{"formula": "orthorhombic SrHfO3(010) on fcc Pd(100)", "xc": "r2SCAN+rVV10", "remark": "an idealized interface; this method failed its lab check", "frozen-ion inverse interfacial capacitance [m²/F]": -2.2, "frozen-ion interfacial contribution to the equivalent oxide thickness [Å]": -0.8}
{"formula": "Fm-3m ZrO2(110), distorted by relaxation, on P42/mnm MoO2(100)", "xc": "r2SCAN+rVV10", "remark": "an idealized interface; this method failed its lab check", "frozen-ion inverse interfacial capacitance [m²/F]": 3.6, "frozen-ion interfacial contribution to the equivalent oxide thickness [Å]": 1.2}
{"formula": "monoclinic Al2O3(100) on bcc Nb(110)", "xc": "r2SCAN+rVV10", "remark": "an idealized interface; this method failed its lab check", "frozen-ion inverse interfacial capacitance [m²/F]": -0.8, "frozen-ion interfacial contribution to the equivalent oxide thickness [Å]": -0.3}
{"formula": "SiO2(100) (I-42d) on tetragonal TiAl(101)", "xc": "r2SCAN+rVV10", "remark": "an idealized interface; this method failed its lab check", "frozen-ion inverse interfacial capacitance [m²/F]": -2.7, "frozen-ion interfacial contribution to the equivalent oxide thickness [Å]": -0.9}
{"formula": "TiO2(112) (I41/amd) on ML MoS2", "xc": "r2SCAN+rVV10", "remark": "an idealized interface; this method failed its lab check", "frozen-ion inverse interfacial capacitance [m²/F]": 14.3, "frozen-ion interfacial contribution to the equivalent oxide thickness [Å]": 4.9}
{"formula": "P21/c La2SiO5(100) on Fm-3m Ni(110)", "xc": "r2SCAN+rVV10", "remark": "an idealized interface; this method failed its lab check", "frozen-ion inverse interfacial capacitance [m²/F]": -0.4, "frozen-ion interfacial contribution to the equivalent oxide thickness [Å]": -0.1}
{"formula": "ferroelectric orthorhombic ZrO2(110) on cubic Fe(110)", "xc": "r2SCAN+rVV10", "remark": "an idealized interface; this method failed its lab check", "frozen-ion inverse interfacial capacitance [m²/F]": -1.0, "frozen-ion interfacial contribution to the equivalent oxide thickness [Å]": -0.4}
{"formula": "orthorhombic Si2CN4(100) on cubic FeCo(110)", "xc": "r2SCAN+rVV10", "remark": "an idealized interface; this method failed its lab check", "frozen-ion inverse interfacial capacitance [m²/F]": -2.8, "frozen-ion interfacial contribution to the equivalent oxide thickness [Å]": -1.0}
{"formula": "ferroelectric orthorhombic HfO2(110) on cubic NiAl(110)", "xc": "r2SCAN+rVV10", "remark": "an idealized interface; this method failed its lab check", "frozen-ion inverse interfacial capacitance [m²/F]": 0.1, "frozen-ion interfacial contribution to the equivalent oxide thickness [Å]": 0.0}
{"formula": "Fm-3m BaF2(111) on P63/mmc Ti(0001)", "xc": "r2SCAN+rVV10", "remark": "an idealized interface; this method failed its lab check", "frozen-ion inverse interfacial capacitance [m²/F]": -2.9, "frozen-ion interfacial contribution to the equivalent oxide thickness [Å]": -1.0}
{"formula": "trigonal Si3N4(10-10) on bcc Nb(110)", "xc": "r2SCAN+rVV10", "remark": "an idealized interface; this method failed its lab check", "frozen-ion inverse interfacial capacitance [m²/F]": -1.3, "frozen-ion interfacial contribution to the equivalent oxide thickness [Å]": -0.4}
{"formula": "ferroelectric orthorhombic ZrO2(100) on cubic ZrN(100)", "xc": "r2SCAN+rVV10", "remark": "carriers leaked into the film; an idealized interface; this method failed its lab check", "frozen-ion inverse interfacial capacitance [m²/F]": -1.9, "frozen-ion interfacial contribution to the equivalent oxide thickness [Å]": -0.7}
{"formula": "cubic MgAl2O4(110) on bcc Ta(110)", "xc": "r2SCAN+rVV10", "remark": "an idealized interface; this method failed its lab check", "frozen-ion inverse interfacial capacitance [m²/F]": -1.7, "frozen-ion interfacial contribution to the equivalent oxide thickness [Å]": -0.6}